First-principles data

[DFT (r2SCAN)] PtRh3Sn2 [Pmc2_1, #26]: reflectivity (450 nm) = 49 %, reflectivity (550 nm) = 55 %, reflectivity (633 nm) = 57 %, reflectivity (650 nm) = 58 %
[DFT (r2SCAN)] Li8PuS6 [R-3, #148]: saturation magnetisation μ_0M_s = 0.18 T
[DFT (r2SCAN)] Ga4Y3Zn7 [C2/m, #12]: Bader volume averaged over Y sites = 15.9 Å³, Bader volume averaged over Zn sites = 17.1 Å³, Bader volume averaged over Ga sites = 20.1 Å³
[r²SCAN+U] Ca2KO6Pu [R3, #146]: atomic volume = 16 Å3/atom